Simulation summary

At the r2SCAN meta-GGA level, Ca6Sn2NF [Fm-3m] shows an electron Fröhlich parameter αe of 0.282, an electron polaron binding energy Ep of 7.4 meV, a polaron-renormalized electron effective mass of 0.11 m_e, a hole Fröhlich coupling constant of 0.323, a hole polaron binding energy of 8.5 meV and a polaron mass for holes of 0.15 m_e.